{"formula": "NiSi2", "sg": "Fm-3m", "case": "Ni-Si divacancy", "xc": "GGA-PBEsol", "remark": "the same calculation in r2SCAN missed its lab check on diffusion in compounds; which defect holds an off-stoichiometry is unsure", "activation energy of diffusion, formation plus migration (stoichiometric crystal at 300 °C) [eV]": 2.98}